Simulation summary

methylated a-SiO2 (SiOCH model) with 2.8 Si-CH3 and 1.4 OH per nm², reaction O-H* + Ru(dmbd)(CO)3 → O-Ru(CO)3(dmbd·H)* (Ru(dmbd)(CO)3 = tricarbonyl(2,3-dimethylbutadiene)ruthenium) at a full inhibitor layer of (dimethylamino)trimethylsilane (bound by SiMe3(NMe2) + H* → SiC3H9* + C2H7N; 0.7 per nm²), 1.45 nm² cell, gas at 10 Pa
functional: transition-state theory on r2SCAN+rVV10
remark: not checked against measurements; an unconfirmed saddle; one patch of a glass that a learned potential made; the slab may have a lower form; with estimated vibrations
lg(A/s⁻¹) for the forward reaction of the adsorbed reactant, T = 250 °C: 11.9
log10[k(250 °C)/s⁻¹] for the adsorbed precursor state reacting: -5.7

W (110), bare, reaction [C2H5O]* + HfCl4 → Cl* + [C2H5O]HfCl3 at a full inhibitor layer of ethanol (bound by EtOH → C2H5O* + ½ H2; 6.7 per nm²), 1.48 nm² cell, gas at 10 Pa
functional: transition-state theory on r2SCAN+rVV10
remark: not checked against measurements; a higher saddle may lie on the way; a lower path may exist; an unconfirmed saddle; with estimated vibrations
lg(A/s⁻¹) for the forward reaction of the adsorbed reactant, T = 250 °C: 11.8
log10[k(250 °C)/s⁻¹] for the adsorbed precursor state reacting: -5.8

Ru (0001), bare, reaction Hf(OtBu)4 → Hf(OtBu)3* + OtBu* (Hf(OtBu)4 = tetrakis(tert-butoxo)hafnium) at a full inhibitor layer of 3-hexyne (bound by hexyne → C6H9* + ½ H2; 3.2 per nm²), less one molecule per cell,, 1.57 nm² cell, gas at 10 Pa
functional: transition-state theory on r2SCAN+rVV10
remark: not checked against measurements; from a constrained structure, not a true saddle; the inhibitors move aside, over an unknown barrier; with estimated vibrations
lg(A/s⁻¹) for the forward reaction of the adsorbed reactant, T = 250 °C: 11.8
log10[k(250 °C)/s⁻¹] for the adsorbed precursor state reacting: -17.3

NH2/NH-terminated amorphous Si3N4 (4.3 NH2/nm², 4.3 NH/nm²), reaction [C2H3O2]* + Ru(EtCp)(dmpd) → dmpd* + [C2H3O2]Ru(EtCp) (Ru(EtCp)(dmpd) = (2,4-dimethylpentadienyl)(ethylcyclopentadienyl)ruthenium) at a full inhibitor layer of acetic acid (bound by AcOH + NH2* → C2H3O2* + NH3; 4.3 per nm²), 1.16 nm² cell, gas at 10 Pa
functional: transition-state theory on r2SCAN+rVV10
remark: not checked against measurements; from a constrained structure, not a true saddle; its edge-sharing tetrahedra may be unusually reactive; one patch of a glass that a learned potential made; the slab has a lower form; with estimated vibrations
lg(A/s⁻¹) for the forward reaction of the adsorbed reactant, T = 250 °C: 14.3
log10[k(250 °C)/s⁻¹] for the adsorbed precursor state reacting: -39.9